According to DFT (r2SCAN), LaPdPtSb₂ (P4/nmm) has a Pt 5d orbital occupancy per atom of 9.0, an occupied Pt 5d band center relative to the Fermi level of -4.10 eV, a Sb 5s orbital occupancy per atom of 1.6, an occupied Sb 5s band center relative to the Fermi level of -10.01 eV, a Sb 5p orbital occupancy per atom of 3.4 and an occupied Sb 5p band center relative to the Fermi level of -3.86 eV.
At the DFT (r2SCAN) level, RhPd₆Zn₅ (Cmmm) shows a Rh 4d orbital occupancy per atom of 8.6, an occupied Rh 4d band center relative to the Fermi level of -1.76 eV, a Pd 4d orbital occupancy per atom of 9.5, an occupied Pd 4d band center relative to the Fermi level of -3.05 eV, a Zn 3d orbital occupancy per atom of 10 and an occupied Zn 3d band center relative to the Fermi level of -7.25 eV.
According to DFT (r2SCAN), Y₃Cu₄B₄C₃ (I4/mmm) has an Y 4d orbital occupancy per atom of 1.9, an occupied Y 4d band center relative to the Fermi level of -3.44 eV, a Cu 3d orbital occupancy per atom of 9.6, an occupied Cu 3d band center relative to the Fermi level of -3.50 eV, a B 2p orbital occupancy per atom of 2.7 and an occupied B 2p band center relative to the Fermi level of -4.36 eV.
At the DFT (r2SCAN) level, Sc₂InAl (Pmmm) shows an Al 3p orbital occupancy per atom of 2.4 and an occupied Al 3p band center relative to the Fermi level of -2.49 eV.
According to r²SCAN+rVV10, BaAg2SnSe2S2 (C2) has an Ag 4d orbital occupancy per atom of 9.8, a centroid of the occupied Ag 4d PDOS (E_VBM = 0) of -4.25 eV, a Ba 5p orbital occupancy per atom of 6.0, a centroid of the occupied Ba 5p PDOS (E_VBM = 0) of -13.64 eV, a Sn 5s orbital occupancy per atom of 1.2 and a centroid of the occupied Sn 5s PDOS (E_VBM = 0) of -9.43 eV.
According to DFT (r2SCAN), half-Heusler TiNiPb has a Ti 3d orbital occupancy per atom of 2.9, a centroid of the occupied Ti 3d PDOS (E_VBM = 0) of -1.59 eV, a Ni 3d orbital occupancy per atom of 8.8, a centroid of the occupied Ni 3d PDOS (E_VBM = 0) of -2.20 eV, a Pb 6s orbital occupancy per atom of 1.5 and a centroid of the occupied Pb 6s PDOS (E_VBM = 0) of -9.26 eV.
According to DFT (r2SCAN), RbK₃As₂O₅ (Cm) has an As 4p orbital occupancy per atom of 1.9, a centroid of the occupied As 4p PDOS (E_VBM = 0) of -3.56 eV, an O 2p orbital occupancy per atom of 5.1 and a centroid of the occupied O 2p PDOS (E_VBM = 0) of -2.41 eV.
According to DFT (r2SCAN), Hf₃Fe₂In (P4/mmm) has an In 5p orbital occupancy per atom of 2.4 and an occupied In 5p band center relative to the Fermi level of -3.11 eV.
At the DFT (r2SCAN) level, URhIn5 (P4/mmm) shows an In 5s orbital occupancy per atom of 1.0, an occupied In 5s band center relative to the Fermi level of -5.83 eV, an In 5p orbital occupancy per atom of 1.9 and an occupied In 5p band center relative to the Fermi level of -3.22 eV.
At the DFT (r2SCAN) level, Pd₅Bi₂ (Cccm) shows a Pd 4d orbital occupancy per atom of 9.4, an occupied Pd 4d band center relative to the Fermi level of -2.73 eV, a Bi 6s orbital occupancy per atom of 1.8, an occupied Bi 6s band center relative to the Fermi level of -11.22 eV, a Bi 6p orbital occupancy per atom of 3.0 and an occupied Bi 6p band center relative to the Fermi level of -3.99 eV.
At the DFT (r2SCAN) level, Y₃Ir₂Zn (P4/mmm) shows an Y 4d orbital occupancy per atom of 2.2, an occupied Y 4d band center relative to the Fermi level of -2.53 eV, an Ir 5d orbital occupancy per atom of 8.1, an occupied Ir 5d band center relative to the Fermi level of -2.57 eV, a Zn 3d orbital occupancy per atom of 9.9 and an occupied Zn 3d band center relative to the Fermi level of -7.29 eV.
According to DFT (r2SCAN), Ni₆GaAl₅ (Cmmm) has a Ni 3d orbital occupancy per atom of 9.0, an occupied Ni 3d band center relative to the Fermi level of -2.37 eV, a Ga 4s orbital occupancy per atom of 1.1, an occupied Ga 4s band center relative to the Fermi level of -8.01 eV, a Ga 4p orbital occupancy per atom of 2.5 and an occupied Ga 4p band center relative to the Fermi level of -4.65 eV.